| Formula | Space group | Case | Method | Mean atomic volume [Å^3/atom] |
|---|---|---|---|---|
| Hg2MgS4Zn | P3m1 | 1 + 1 superlattice | PET-OMat-S (machine-learned potential) | 24.2 |
| TaVCN | Pmm2 | 2 + 2 superlattice | PBEsol | 9.9 |
| C4Si2TaW | P222_1 | 2 + 2 superlattice | PET-OMAD-S (machine-learned potential) | 11.8 |
| Al2AsP | Pmmn | 2 + 2 superlattice | GFN1-xTB (tight binding) | 16.8 |
| SeTeW | P6_3mc | - | LDA | 21.7 |
| BaSrTi2O6 | P4/mmm | 1 + 1 superlattice | SevenNet-l3i5 (machine-learned potential) | 12.7 |
| HfN2Sc | P4/nmm | 2 + 2 superlattice | PBE | 11.6 |
| RbSnBr3 | Pm-3m | - | PBE+D3(BJ) | 38.4 |